Relaxed structures from a DFT study of Ga on As's site near the interface of Al2O3 on cation-terminated In0.5Ga0.5As(001)

They can include metastable forms and reference structures, such as a clean host or a free molecule. Learned potentials proposed many of the starting structures, and made any amorphous part.

A periodic cell (Al58As47Ga29H2In28O98, charge -1, net moment 1 μB), relaxed in r2SCAN:
262
Lattice="11.849 0 0 0 11.7451 0 0.4268 0.5867 31.418" pbc="T T T"
In 6.594 5.673 0.014
In 0.464 0.104 0.073
Ga 9.106 3.162 0.08
O 7.896 10.609 0.145
Ga 2.693 3.334 0.263
In 11.416 6.646 0.291
In 6.145 0.073 0.479
Ga 2.899 9.176 0.856
Ga 8.988 9.295 0.898
As 4.399 4.792 1.503
As 7.671 1.862 1.622
As 10.265 4.731 1.66
As 1.685 1.686 1.825
As 1.543 7.484 1.847
As 7.513 7.497 1.781
As 10.561 10.829 1.91
As 4.407 10.632 1.992
In 0.071 3.252 3.125
In 5.942 3.302 3.052
Ga 8.979 0.422 3.248
Ga 3.117 6.092 3.199
Ga 8.898 6.105 3.252
In 0.071 9.136 3.337
Ga 3.013 0.353 3.381
In 6.04 9.066 3.37
As 1.719 4.639 4.643
Ga 7.77 10.544 4.576
As 4.486 1.808 4.697
As 10.349 1.876 4.702
As 7.541 4.64 4.697
As 4.347 7.606 4.711
As 10.297 7.591 4.714
As 1.702 10.557 4.805
In 6.06 0.23 6.117
In 0.116 6.131 6.117
In 11.889 0.319 6.162
Ga 3.069 3.218 6.169
Ga 8.958 3.237 6.177
In 6 6.172 6.157
Ga 3.051 9.073 6.224
Ga 8.921 9.141 6.19
As 1.699 1.747 7.632
As 7.635 1.716 7.639
As 4.425 4.681 7.64
As 10.35 4.691 7.631
As 4.443 10.554 7.647
As 1.677 7.594 7.656
As 7.624 7.603 7.658
As 10.368 10.543 7.67
Ga 3.06 0.276 9.095
Ga 9.011 0.261 9.111
In 6.027 3.203 9.093
In 11.941 3.209 9.1
Ga 3.059 6.135 9.096
Ga 8.988 6.144 9.098
In 6.023 9.071 9.114
In 11.946 9.08 9.125
As 4.424 1.746 10.57
As 10.364 1.729 10.596
As 1.677 4.704 10.571
As 7.636 4.679 10.573
As 4.431 7.576 10.581
As 10.353 7.589 10.592
As 7.63 10.54 10.581
As 1.693 10.555 10.577
In 6.064 0.307 12.027
Ga 3.045 3.234 11.996
Ga 9.007 3.229 12.026
Ga 3.03 9.043 11.984
Ga 8.973 9.045 12.032
In 11.95 0.255 12.08
In 6.058 6.142 12.072
In 11.951 6.148 12.093
As 4.416 10.51 13.371
As 1.672 1.824 13.49
As 7.644 1.813 13.503
As 4.424 4.659 13.495
As 10.324 10.488 13.508
As 10.374 4.645 13.563
As 1.682 7.65 13.563
As 7.665 7.587 13.583
Ga 3.088 0.277 14.748
Ga 9.004 0.296 14.896
Ga 3.066 6.126 14.937
In 6.004 9.14 14.9
In 5.981 3.198 15.01
In 11.948 3.219 15.111
Ga 9.029 6.072 15.069
In 11.818 8.996 15.07
As 1.619 10.711 16.21
As 4.508 1.477 16.337
As 7.473 10.77 16.312
As 4.51 7.57 16.387
As 10.38 1.586 16.505
As 7.655 4.548 16.533
As 1.782 4.719 16.494
As 10.39 7.444 16.691
Ga 2.912 9.065 17.407
Ga 8.773 9.123 17.501
Ga 3.083 2.92 17.626
In 6.43 6.453 17.795
In 0.439 0.491 18.023
Ga 8.89 2.832 18.004
O 1.54 8.013 18.152
In 6.098 0.406 18.276
In 0.503 6.199 18.303
O 7.395 8.172 18.395
O 1.636 2.132 18.586
O 7.866 1.507 18.926
O 4.353 3.342 18.942
H 9.658 3.714 19.025
O 2.829 10.037 19.089
O 8.765 10.181 19.125
O 3.387 6.032 19.51
O 4.353 0.713 19.601
Al 1.373 8.999 19.585
O 5.744 10.258 19.674
O 0.749 4.636 19.765
Al 4.599 4.85 19.784
O 6.09 5.842 19.791
Al 7.24 9.311 19.759
O 11.521 9.348 19.831
O 11.687 11.774 19.96
Al 1.176 2.967 20.069
Al 10.216 10.657 20.127
Al 4.062 10.799 20.143
O 11.816 6.971 20.472
Al 4.401 2.258 20.573
Al 8.04 1.487 20.745
O 11.492 2.514 20.817
O 6.302 2.217 20.896
O 2.29 8.331 20.945
Al 3.124 6.824 20.995
O 9.604 0.505 21.113
O 2.626 2.94 21.086
Al 0.487 5.524 21.25
O 7.224 8.223 21.194
Al 11.035 8.353 21.335
O 4.779 4.036 21.372
Al 6.227 6.726 21.358
O 9.621 9.556 21.412
O 8.595 3.109 21.5
Al 11.454 0.86 21.635
O 3.224 10.628 21.798
Al 10.324 3.296 21.942
Al 6.738 3.701 21.909
O 7.372 11.934 21.912
O 2.153 5.671 21.992
O 4.58 6.94 21.982
O 4.334 1.21 22.17
O 10.987 4.919 22.233
O 1.281 0.932 22.384
Al 3.099 4.087 22.434
O 6.953 5.45 22.358
O 9.926 7.402 22.466
Al 8.525 8.564 22.493
O 0.367 9.06 22.52
Al 2.185 9.258 22.466
Al 6.015 1.096 22.607
Al 9.009 11.5 22.802
Al 2.904 12.114 22.817
O 10.892 11.448 23.026
O 11.041 2.321 23.244
O 6.549 2.704 23.357
Al 10.303 6.04 23.49
O 1.634 3.752 23.604
O 2.91 8.107 23.628
O 4.188 4.754 23.697
O 8.577 9.974 23.666
Al 1.075 2.063 23.793
Al 3.834 6.564 23.808
O 7.636 7.696 23.826
Al 11.833 10.231 23.817
O 8.864 1.175 23.943
Al 7.285 6.001 24.048
O 1.82 10.34 24.064
O 8.97 5.184 24.232
O 6.199 0.462 24.368
O 2.826 1.293 24.356
O 11.779 6.364 24.437
Al 7.357 1.78 24.601
Al 1.211 5.112 24.728
O 5.318 6.82 24.721
Al 10.339 1.681 24.899
Al 8.198 8.945 25.093
Al 2.428 8.986 25.093
O 12.118 1.446 25.229
Al 5.065 4.634 25.241
O 6.822 4.785 25.244
O 2.657 5.95 25.245
O 11.043 9.557 25.233
O 6.377 9.546 25.38
O 9.499 7.566 25.549
Al 8.564 4.146 25.703
Al 11.427 7.771 25.706
O 10.268 3.365 25.773
Al 6.1 11.225 25.848
Al 3.718 1.454 25.886
Al 5.42 8.163 25.892
O 4.658 3.013 25.96
O 7.859 2.524 26.062
O 1.268 8.314 26.203
O 3.752 8.756 26.209
O 9.769 0.498 26.266
O 1.064 4.302 26.304
O 4.59 11.789 26.527
O 8.608 9.704 26.688
Al 10.305 10.507 26.699
Al 0.762 1.046 26.842
O 4.555 5.353 26.893
Al 2.644 5.104 27.025
O 2.418 1.486 27.121
Al 11.444 3.669 27.091
O 11.164 6.57 27.056
Al 9.399 6.658 27.058
O 6.595 7.47 27.07
O 12.118 11.17 27.057
O 8.748 5.047 27.243
O 6.967 12.053 27.195
Al 8.481 1.274 27.368
Al 2.619 8.093 27.593
Al 4.884 3.653 27.736
O 11.566 2.068 27.858
O 1.934 6.452 27.979
Al 7.636 8.845 28.03
Al 5.624 6.328 28.123
O 3.133 3.805 28.203
O 10.83 9.455 28.209
O 4.184 7.55 28.394
O 6.046 9.711 28.415
Al 5.441 12.083 28.364
O 4.938 2.076 28.458
O 8.824 2.667 28.521
O 6.293 4.607 28.459
Al 12.125 6.211 28.464
O 8.875 7.475 28.462
Al 12.225 10.414 28.62
Al 8.04 4.221 28.71
O 11.777 4.495 28.685
O 1.974 9.518 28.672
Al 3.105 1.944 28.763
O 9.254 12.053 28.818
O 3.732 11.89 29.139
Al 10.581 1.414 29.229
Al 5.201 8.561 29.425
Al 9.992 8.487 29.468
O 8.432 9.512 29.512
O 6.205 7.117 29.73
O 11.439 7.197 29.685
O 11.763 11.774 29.708
Al 3.034 10.464 29.755
Al 8.101 11.171 29.811
O 6.537 12.018 29.837
O 1.733 2.119 29.903
Al 0.664 3.533 30.027
O 8.373 4.778 30.392
O 10.911 2.683 30.558
O 4.18 9.367 30.577
H 4.133 3.246 30.695
O 1.52 4.653 31.058
O 10.45 8.838 31.183
O 2.122 10.762 31.221

A periodic cell (Al58As47Ga29H2In28O98, charge +2), relaxed in r2SCAN:
262
Lattice="11.849 0 0 0 11.7451 0 0.4268 0.5867 31.418" pbc="T T T"
Ga 9.154 3.225 0.011
O 7.861 10.623 0.112
Ga 2.643 3.276 0.244
In 11.427 6.666 0.276
In 6.104 0.059 0.42
Ga 8.743 9.143 0.783
Ga 2.91 9.172 0.829
As 7.565 1.974 1.498
As 4.316 4.745 1.484
As 10.269 4.743 1.635
As 7.377 7.33 1.717
As 1.583 1.608 1.848
As 1.529 7.502 1.837
As 4.415 10.627 1.988
As 9.909 10.405 2.528
Ga 9.205 0.881 2.89
In 0.042 3.281 3.12
In 5.87 3.341 3.076
Ga 8.843 6.044 3.206
Ga 3.087 6.08 3.18
In 5.989 8.983 3.306
Ga 2.959 0.271 3.37
In 0.085 8.986 3.487
Ga 8.19 9.92 4.332
As 1.712 4.605 4.641
As 4.436 1.757 4.651
As 7.496 4.628 4.694
As 4.325 7.568 4.71
As 10.331 1.882 4.753
As 10.232 7.453 4.764
As 1.681 10.517 4.829
In 11.887 0.272 6.195
Ga 3.05 3.18 6.198
Ga 8.892 3.255 6.195
In 0.095 6.024 6.197
In 5.971 6.149 6.185
Ga 3.018 9.003 6.232
In 5.875 0.349 6.315
Ga 9.025 9.059 6.42
As 1.682 1.716 7.643
As 4.417 4.635 7.647
As 7.657 1.668 7.651
As 10.32 4.611 7.68
As 1.661 7.537 7.666
As 7.598 7.549 7.705
As 4.416 10.447 7.677
As 10.417 10.531 7.759
Ga 3.045 0.243 9.129
In 6.011 3.165 9.135
Ga 3.051 6.085 9.125
Ga 9.005 0.212 9.195
In 11.936 3.154 9.166
Ga 8.985 6.093 9.154
In 6.025 9.019 9.201
In 11.972 9.009 9.203
As 4.412 1.703 10.583
As 10.354 1.688 10.635
As 7.623 4.637 10.591
As 1.665 4.676 10.589
As 4.411 7.524 10.605
As 10.342 7.543 10.62
As 1.699 10.524 10.601
As 7.616 10.511 10.623
Ga 3.035 3.206 12.022
Ga 3.031 9.01 12.023
In 6.052 0.286 12.08
Ga 8.999 3.2 12.068
In 6.049 6.104 12.114
In 11.949 6.113 12.141
Ga 8.97 9.009 12.074
In 11.951 11.962 12.129
As 4.412 10.48 13.389
As 1.666 1.805 13.502
As 7.634 1.795 13.525
As 4.415 4.624 13.509
As 10.322 10.452 13.526
As 10.366 4.615 13.581
As 1.674 7.631 13.579
As 7.656 7.56 13.596
Ga 3.086 12.005 14.763
In 6.005 9.122 14.931
Ga 9.005 12.019 14.913
In 5.974 3.182 15.047
Ga 3.065 6.108 14.954
In 11.944 3.198 15.144
Ga 9.027 6.051 15.092
In 11.817 8.975 15.11
As 1.619 10.7 16.212
As 4.503 1.454 16.345
As 7.471 10.763 16.317
As 4.507 7.548 16.394
As 10.382 1.558 16.511
As 7.655 4.537 16.541
As 1.779 4.708 16.497
As 10.382 7.424 16.702
Ga 2.917 9.056 17.412
Ga 8.774 9.119 17.509
Ga 3.083 2.91 17.629
In 6.44 6.449 17.802
In 0.453 0.477 18.036
Ga 8.897 2.816 18.009
O 1.528 8.017 18.138
In 6.098 0.399 18.297
In 0.512 6.199 18.312
O 7.388 8.177 18.392
O 1.63 2.133 18.578
O 7.866 1.502 18.923
O 4.355 3.348 18.93
H 9.675 3.71 19.008
O 2.825 10.037 19.077
O 8.761 10.184 19.12
O 3.385 6.043 19.495
O 4.343 0.72 19.589
Al 1.36 9 19.578
O 5.744 10.274 19.66
O 0.754 4.642 19.759
Al 4.594 4.858 19.773
O 6.088 5.847 19.787
Al 7.236 9.319 19.757
O 11.508 9.352 19.814
O 11.687 11.775 19.962
Al 1.173 2.971 20.063
Al 10.21 10.665 20.123
Al 4.053 10.806 20.134
O 11.823 6.983 20.464
Al 4.398 2.266 20.565
Al 8.042 1.495 20.745
O 11.487 2.521 20.803
O 6.301 2.222 20.89
O 2.285 8.34 20.935
Al 3.126 6.838 20.98
O 9.604 0.515 21.111
O 2.625 2.95 21.075
Al 0.497 5.536 21.242
O 7.223 8.237 21.193
Al 6.228 6.739 21.349
Al 11.03 8.365 21.326
O 4.781 4.046 21.361
O 9.62 9.575 21.416
O 8.593 3.122 21.488
Al 11.45 0.871 21.628
O 3.219 10.637 21.785
Al 10.324 3.31 21.924
Al 6.738 3.716 21.891
O 7.372 11.947 21.917
O 2.16 5.685 21.986
O 4.58 6.955 21.972
O 4.331 1.221 22.159
O 10.997 4.929 22.221
O 6.96 5.465 22.347
O 1.277 0.943 22.374
Al 3.103 4.098 22.419
O 9.923 7.415 22.459
Al 8.523 8.582 22.491
O 0.362 9.08 22.513
Al 2.181 9.27 22.453
Al 6.012 1.118 22.592
Al 9.005 11.516 22.802
Al 2.901 12.124 22.799
O 10.886 11.478 23.042
O 11.042 2.34 23.232
O 6.544 2.73 23.348
Al 10.319 6.051 23.467
O 1.639 3.767 23.597
O 2.91 8.122 23.619
O 4.187 4.774 23.68
O 8.582 9.991 23.673
Al 1.076 2.081 23.774
Al 3.838 6.583 23.776
O 7.632 7.714 23.83
Al 11.835 10.253 23.808
O 8.852 1.197 23.947
Al 7.314 6.012 24.026
O 1.821 10.359 24.056
O 8.99 5.2 24.221
O 2.829 1.305 24.339
O 6.182 0.496 24.37
O 11.787 6.383 24.43
Al 7.347 1.813 24.594
Al 1.22 5.129 24.711
O 5.309 6.822 24.72
Al 10.349 1.686 24.866
Al 2.436 9.008 25.077
Al 8.207 8.963 25.092
O 12.124 1.468 25.221
Al 5.077 4.677 25.212
O 6.84 4.808 25.236
O 2.664 5.963 25.248
O 11.06 9.586 25.243
O 6.386 9.567 25.389
O 9.503 7.593 25.542
Al 8.575 4.159 25.675
Al 11.437 7.795 25.682
Al 3.731 1.481 25.847
O 10.264 3.364 25.761
Al 6.099 11.245 25.829
O 4.667 3.045 25.942
Al 5.426 8.177 25.867
O 7.849 2.543 26.076
O 1.281 8.335 26.199
O 3.763 8.787 26.2
O 9.784 0.512 26.256
O 1.064 4.329 26.3
O 4.6 11.824 26.54
O 8.622 9.715 26.706
Al 10.316 10.525 26.696
Al 0.771 1.079 26.827
O 4.571 5.376 26.887
Al 2.651 5.134 27
O 11.168 6.614 27.047
Al 9.405 6.677 27.038
O 2.432 1.516 27.095
Al 11.442 3.694 27.061
O 6.6 7.495 27.069
O 12.115 11.216 27.096
O 8.779 5.051 27.226
O 6.972 12.056 27.192
Al 8.488 1.27 27.324
Al 2.624 8.115 27.567
Al 4.902 3.682 27.698
O 11.593 2.107 27.873
O 1.946 6.473 27.982
Al 7.655 8.842 28.028
Al 5.627 6.342 28.091
O 3.149 3.837 28.196
O 10.837 9.484 28.236
Al 5.433 12.126 28.319
O 4.954 2.115 28.449
O 6.319 4.615 28.444
Al 12.132 6.251 28.437
O 4.188 7.581 28.382
O 8.9 2.659 28.528
O 8.889 7.476 28.462
O 6.095 9.723 28.468
Al 12.222 10.447 28.641
Al 3.131 1.991 28.702
Al 8.063 4.213 28.656
O 11.754 4.541 28.668
O 1.971 9.543 28.675
O 9.245 12.042 28.794
O 3.727 11.929 29.146
Al 10.502 1.492 29.183
Al 5.211 8.561 29.418
Al 10.008 8.491 29.461
O 8.446 9.495 29.556
O 6.186 7.098 29.722
O 11.45 7.217 29.692
Al 3.057 10.473 29.723
Al 8.069 11.165 29.75
O 11.724 11.812 29.767
O 6.525 12.055 29.808
O 1.765 2.184 29.854
Al 0.653 3.574 29.965
O 8.367 4.768 30.357
O 10.917 2.718 30.552
O 4.19 9.379 30.577
H 4.129 3.146 30.763
O 1.49 4.631 31.081
O 10.45 8.857 31.213
O 2.133 10.77 31.207
In 1.051 0.79 31.311
In 6.937 6.137 31.358

A periodic cell (Al58As47Ga29H2In28O98, charge +2), relaxed in HSE06:
262
Lattice="11.849 0 0 0 11.7451 0 0.4268 0.5867 31.418" pbc="T T T"
In 0.507 0.125 0
Ga 9.127 3.169 0.025
O 7.879 10.601 0.103
Ga 2.661 3.268 0.167
In 11.442 6.642 0.251
In 6.17 0.058 0.452
Ga 2.97 9.179 0.842
Ga 8.96 9.287 0.815
As 4.388 4.714 1.495
As 7.678 1.874 1.603
As 10.289 4.73 1.628
As 7.514 7.466 1.736
As 1.705 1.641 1.809
As 1.557 7.499 1.821
As 10.534 10.817 1.892
As 4.527 10.589 2.065
In 0.118 3.273 3.048
In 5.971 3.302 3.037
Ga 3.114 6.071 3.14
Ga 9.147 0.624 3.185
Ga 8.876 6.056 3.192
In 0.112 9.164 3.289
Ga 3.029 0.301 3.361
In 6.012 8.83 3.413
Ga 7.85 10.591 4.294
As 4.449 1.835 4.646
As 1.706 4.652 4.609
As 10.3 7.585 4.623
As 10.44 1.958 4.72
As 7.537 4.636 4.685
As 4.293 7.521 4.767
As 1.708 10.545 4.798
In 11.916 0.316 6.134
In 0.111 6.111 6.128
Ga 3.013 3.223 6.178
Ga 8.966 3.271 6.162
In 5.953 6.07 6.17
Ga 3.007 9.047 6.228
In 5.807 0.461 6.354
Ga 9.126 8.744 6.409
As 1.67 1.734 7.64
As 7.664 1.72 7.627
As 10.346 4.689 7.637
As 10.282 10.555 7.568
As 4.381 4.636 7.666
As 7.519 7.518 7.708
As 1.641 7.585 7.658
As 4.409 10.488 7.676
Ga 3.021 0.273 9.129
In 5.994 3.182 9.131
In 11.925 3.198 9.129
Ga 3.026 6.119 9.124
In 11.888 9.056 9.114
Ga 8.958 0.224 9.152
Ga 8.99 6.095 9.153
In 6.002 9.07 9.198
As 4.404 1.718 10.584
As 10.343 1.703 10.58
As 1.646 4.695 10.583
As 7.602 4.653 10.585
As 4.402 7.553 10.593
As 10.325 7.583 10.597
As 1.629 10.546 10.554
As 7.603 10.532 10.618
Ga 3.021 3.224 12.02
Ga 8.985 3.2 12.047
Ga 2.984 9.028 11.994
In 6.033 0.3 12.081
In 11.925 0.252 12.109
In 6.031 6.128 12.108
In 11.934 6.142 12.121
Ga 8.955 9.03 12.075
As 4.377 10.498 13.371
As 1.644 1.819 13.496
As 7.616 1.805 13.519
As 4.405 4.643 13.503
As 10.312 10.48 13.517
As 10.351 4.636 13.553
As 1.651 7.648 13.571
As 7.635 7.58 13.59
Ga 3.065 0.275 14.774
Ga 8.987 0.286 14.917
In 5.976 9.14 14.915
In 5.96 3.197 15.041
Ga 3.049 6.121 14.954
In 11.926 3.226 15.126
Ga 9.014 6.064 15.087
In 11.804 9.003 15.101
As 1.6 10.712 16.229
As 4.504 1.466 16.347
As 7.451 10.762 16.317
As 4.499 7.562 16.386
As 10.369 1.59 16.498
As 7.635 4.552 16.535
As 1.763 4.713 16.499
As 10.386 7.434 16.688
Ga 2.905 9.06 17.422
Ga 8.762 9.111 17.508
Ga 3.077 2.913 17.646
In 6.418 6.454 17.812
In 0.423 0.506 18.032
Ga 8.87 2.82 18.018
O 1.526 8.017 18.153
In 6.096 0.393 18.307
In 0.517 6.201 18.329
O 7.376 8.173 18.389
O 1.621 2.138 18.585
O 7.854 1.495 18.93
O 4.348 3.345 18.943
H 9.643 3.728 19.013
O 2.84 10.025 19.088
O 8.769 10.165 19.116
O 3.384 6.031 19.514
O 4.357 0.714 19.595
Al 1.374 8.995 19.597
O 5.756 10.277 19.667
O 0.746 4.635 19.765
Al 4.589 4.846 19.796
O 6.078 5.841 19.786
Al 7.241 9.307 19.762
O 11.528 9.352 19.84
O 11.666 11.778 19.941
Al 1.177 2.968 20.079
Al 10.212 10.649 20.131
Al 4.063 10.802 20.147
O 11.822 6.97 20.46
Al 4.405 2.257 20.582
Al 8.042 1.484 20.757
O 11.491 2.511 20.814
O 6.304 2.215 20.899
O 2.298 8.331 20.946
Al 3.127 6.823 20.999
O 9.601 0.496 21.115
O 2.63 2.944 21.087
O 7.221 8.218 21.191
Al 0.491 5.526 21.25
Al 11.038 8.351 21.334
O 4.784 4.031 21.375
Al 6.228 6.721 21.356
O 9.617 9.542 21.403
O 8.6 3.107 21.492
Al 11.45 0.858 21.631
O 3.221 10.631 21.791
Al 10.327 3.296 21.936
Al 6.744 3.697 21.905
O 7.378 11.943 21.928
O 2.153 5.673 21.992
O 4.583 6.937 21.981
O 4.341 1.202 22.168
O 10.995 4.918 22.229
O 6.966 5.447 22.346
O 1.28 0.935 22.379
Al 3.101 4.093 22.434
O 9.929 7.399 22.462
Al 8.527 8.559 22.488
O 0.372 9.057 22.517
Al 2.189 9.26 22.464
Al 6.019 1.103 22.612
Al 9.012 11.502 22.805
Al 2.904 12.117 22.81
O 10.896 11.448 23.02
O 11.043 2.324 23.239
O 6.561 2.707 23.355
Al 10.319 6.042 23.483
O 1.641 3.757 23.604
O 2.917 8.109 23.625
O 4.189 4.768 23.689
O 8.584 9.969 23.659
Al 1.075 2.071 23.778
Al 3.841 6.572 23.791
O 7.632 7.695 23.827
Al 11.841 10.231 23.803
O 8.874 1.172 23.955
Al 7.325 5.991 24.027
O 1.824 10.337 24.055
O 8.991 5.185 24.231
O 2.831 1.293 24.35
O 6.205 0.479 24.383
O 11.79 6.371 24.434
Al 7.37 1.79 24.596
Al 1.223 5.12 24.718
O 5.303 6.813 24.74
Al 10.348 1.69 24.89
Al 8.208 8.949 25.086
Al 2.435 8.988 25.083
O 12.124 1.477 25.227
Al 5.071 4.689 25.233
O 6.836 4.8 25.237
O 11.062 9.567 25.231
O 2.667 5.949 25.251
O 6.388 9.56 25.4
O 9.507 7.577 25.539
Al 8.57 4.152 25.696
Al 11.439 7.782 25.688
O 10.266 3.366 25.777
Al 3.73 1.485 25.866
Al 5.426 8.171 25.883
Al 6.112 11.242 25.855
O 4.65 3.057 25.96
O 7.862 2.531 26.066
O 1.282 8.327 26.208
O 3.76 8.777 26.206
O 9.79 0.513 26.277
O 1.064 4.327 26.305
O 4.617 11.839 26.547
O 8.63 9.709 26.685
Al 10.322 10.517 26.682
Al 0.774 1.07 26.827
O 4.562 5.378 26.908
Al 2.649 5.125 27.007
O 11.169 6.593 27.044
Al 9.407 6.667 27.038
O 2.429 1.504 27.111
Al 11.45 3.684 27.072
O 6.596 7.493 27.085
O 12.128 11.199 27.053
O 8.759 5.055 27.239
O 6.981 12.061 27.217
Al 8.494 1.287 27.351
Al 2.632 8.113 27.58
Al 4.883 3.685 27.718
O 11.602 2.097 27.876
O 1.954 6.471 27.982
Al 7.668 8.846 28.018
Al 5.624 6.346 28.113
O 3.129 3.828 28.205
O 10.854 9.475 28.209
Al 5.44 12.144 28.34
Al 12.141 6.23 28.429
O 4.195 7.588 28.398
O 4.943 2.123 28.47
O 8.86 2.677 28.531
O 6.3 4.625 28.462
O 8.896 7.474 28.456
O 6.117 9.726 28.469
Al 0.394 10.437 28.6
Al 3.116 1.972 28.729
Al 8.043 4.226 28.683
O 11.77 4.521 28.673
O 1.987 9.549 28.689
O 9.245 12.065 28.819
O 3.743 11.923 29.138
Al 10.556 1.443 29.194
Al 10.02 8.491 29.44
Al 5.228 8.575 29.417
O 8.474 9.507 29.516
O 6.189 7.108 29.748
O 11.472 7.207 29.673
Al 3.063 10.49 29.747
Al 8.065 11.16 29.746
O 11.769 11.792 29.711
O 6.525 12.057 29.841
O 1.769 2.15 29.919
Al 0.657 3.541 29.975
O 8.342 4.765 30.403
O 10.913 2.696 30.549
O 4.214 9.393 30.579
H 4.194 3.25 30.668
O 1.493 4.625 31.07
O 10.457 8.807 31.188
O 2.206 10.812 31.256
In 6.949 6.191 31.399
